Computed values

Within PET-MAD-S 1.6 (machine-learned potential), ordered Fr3SI0.5Br0.5 (P-6m2) (remark: without LO-TO splitting) is found to have a highest optical phonon frequency at Γ of 249 cm-1.